Simulation summary

Formula; Space group; System; Theory; Remark; Result
amorphous multicomponent oxide with In, Ga and Zn cations in a mole ratio of 5:1:6; -; "O atom (bonded to 2 In and 2 Zn; 3.14 Å from the defect) at an O vacancy (charge +2; the missing O was bonded to 2 In and 2 Zn; nearest metals Zn at 2.0 Å, Zn at 2.4 Å, In at 2.4 Å, In at 2.7 Å and Zn at 3.0 Å)"; HSE06 on r2SCAN geometries; "such values missed their lab check; a learned potential made the glass"; quadrupole coupling C_Q of ¹⁷O -3.82 MHz
P42/nmc-phase ZrO2 whose cation sites are 6.25% Gd and whose O sites are 1.56% vacant, the vacancies compensating the dopant; -; film constrained in plane to the (001) net of the polar phase, biaxially strained by +3%, own lowest-energy orientation, alloy modeled by one Zr30Gd2O63 SQS; PBEsol; "not checked against measurements; the tetragonal cell is distorted, and is tetragonal only on average"; "shortest edge of the pseudocubic cell 5.079 Å; middle edge of the pseudocubic cell 5.229 Å; longest edge of the pseudocubic cell 5.420 Å"
α-aluminium oxide; R-3c, #167; O_{i}–O_{i} complex, charge +1, spin 1/2, about C1 symmetry, nucleus: Al with 5 O at 1.77 to 2.11 Å, 2.48 Å from the atom with the most spin; HSE06; the isotropic part lacks core polarization; "isotropic ²⁷Al hyperfine coupling a -2.23 MHz; axial ²⁷Al hyperfine coupling b (A∥ = a + 2b) 0.85 MHz"
oxidative addition reaction Ir(acac)(g) + SiH2Cl2(g) → Ir(SiH2Cl)(acac)Cl(g); -; acac: acetylacetonate; ωB97M-V//ωB97X-D3(BJ); this method missed its lab check on activation energies; activation enthalpy at 298 K (from separated reactants, singlet path) -92.7 kJ/mol
diamond-cubic Ge; Fd-3m; interstitial C; r2SCAN with HSE06 band edges; "an unsure finite-size correction; a lower state may be missing; a charge may not be stable; this method missed its lab check on levels"; zero phonon line (electron capture at charge +1) 0.41 eV
amorphous In-Ga-Zn oxide (In:Ga:Zn = 1:3:2); -; "Ga atom (bonded to 5 O; 3.66 Å from the defect) at an O vacancy holding one H (charge -1; as H on metal; the missing O was bonded to 3 Ga and 1 Zn; nearest metals Ga at 2.0 Å, Ga at 2.2 Å, Ga at 2.4 Å, Zn at 2.4 Å and Ga at 3.0 Å)"; r²SCAN; "not checked against measurements; a learned potential made the glass; it may ionize in a larger cell; metals trap two of the electrons, and in HSE06 such forms are almost never as stable as charge +1; includes a lasting rearrangement of the glass; without the cell's charged background, about 0.2 eV higher per unit of positive charge; with the core hole its sign may differ"; "initial-state Ga 1s binding-energy shift (relative to its element's mean in the defect-free film) -0.17 eV; initial-state Ga 1s binding-energy shift (relative to the same atom without the defect) -0.21 eV"
gaseous Ru(C4H6)(CO)3⁺; -; doublet, cation of: (butadiene)tricarbonylruthenium; ωB97X-D3(BJ); -; highest Hirshfeld spin population on one carbonyl ligand 0.07
Nb-for-Hf substitution in a metal-insulator-metal structure of monoclinic HfO2(010) with Mo(110) contacts and 5.6 nm⁻² of excess O; -; within the monoclinic HfO2 layer, d = 3.2 Å from the electrode's outermost plane, interface 1, 7 O neighbours, 9.4×10¹³ cm^-2; PBEsol; "one site in one model; only its sign was checked against measurements"; shift of the electron barrier (positive if the effective work function rises) -0.12 eV
perovskite-structured CaTiO3; -; film orientation: (111), biaxial strain: -2%, SG: P21/c, axes: pseudocubic a ≤ b ≤ c, T: 0 K, single domain, constant strain; PBEsol; "the same calculation in r2SCAN+rVV10 missed its lab check; r2SCAN+rVV10 overestimates undoped CaTiO3's permittivity"; "permittivity between fields of ±1 MV/cm (normal to the film) 180; polarization induced by 1 MV/cm (normal to the film) 15.83 μC/cm²; energy density stored at 1 MV/cm (normal to the film) 6.63 J/cm³"
gaseous CF3COF⁺; -; doublet, cation of: trifluoroacetyl fluoride; ωB97X-D3(BJ); -; "zero-point energy 0.681 eV; lowest harmonic wavenumber 28 cm-1; highest harmonic wavenumber 2028 cm-1"
amorphous multicomponent oxide with In, Ga and Zn cations in a mole ratio of 2:1:2; -; "O atom (neighbours Ga at 1.89 Å (which has 5 O), Zn at 1.94 Å (4 O), Zn at 1.94 Å (4 O); 3.45 Å from the defect) at interstitial H (charge -1; as H on metal; nearest metals Zn at 1.6 Å, In at 2.1 Å, Zn at 2.5 Å, Ga at 2.5 Å and Zn at 3.2 Å)"; HSE06 ΔSCF on r2SCAN geometries; "not checked against measurements; a learned potential made the glass; usually not the lowest form at this charge; includes a lasting rearrangement of the glass; without the cell's charged background, about 0.2 eV higher per unit of positive charge"; core-level O 1s binding-energy shift (relative to its element's mean in the defect-free film) -0.22 eV
one Mo atom on free-standing monolayer 1T-TiS2 with two S vacancies, one in each face and as close as they can be; -; where it lands; r2SCAN+rVV10; this method missed its lab check; distance from the sheet's mid-plane 1.85 Å
hydroxylated α-cristobalite SiO2(101) (single silanols, 4.9 OH/nm²); -; "surface O atom (bonded to Si, and to Zr of the adsorbate; 0.4 Å below the adsorbate-free surface's top heavy atom) beside the adsorbed product of the step O-Zr(NMe2)3* + H2O → O-Zr(NMe2)2(OH)* + HNMe2 (earlier: Zr(NMe2)4 binds at O-H and loses NMe2 as HNMe2), at a coverage of 0.61/nm²"; r2SCAN+rVV10; the product may have lower forms; "bond length O-Si 1.61 Å; bond length O-Zr (to the adsorbate) 1.97 Å"
dissociation of an isolated GeFI3 molecule into GeI3 and F⁻ upon capture of a free electron; -; -; B2GP-PLYP-D3(BJ)//ωB97X-D3(BJ); not checked against measurements; thermochemical threshold energy at 0 K 1.40 eV
gas-phase reaction HF + Si(OH)3(Si(OH)3) → SiH(OH)3 + SiF(OH)3; -; "second reactant: a molecular model of an oxygen vacancy, which is an Si-Si bond; surface modeled: silica"; ωB97X-D3(BJ); -; "H-F distance (reacting bond in the first reactant) 0.93 Å; H-F Mayer bond order (reacting bond in the first reactant) 0.97; Si-Si distance (reacting bond in the second reactant) 2.32 Å; Si-Si Mayer bond order (reacting bond in the second reactant) 0.88; Hirshfeld charge on the Si at the reaction site in the second reactant 0.42 e"
bare Co(0001); -; "C atom (in C6H5S; bonded to 2 C and S, and to Co of the surface) of reacted PhSH (split into C6H5S (on Co) and H (on Co)), coverage 1.19 per nm²"; RPBE ΔSCF on r2SCAN+rVV10 geometries; "not checked against measurements; other products may be lower"; core-level C 1s binding-energy shift (relative to C bonded to 2 C and S in gaseous PhSH, after adding the adsorbate-free surface's work function) -1.61 eV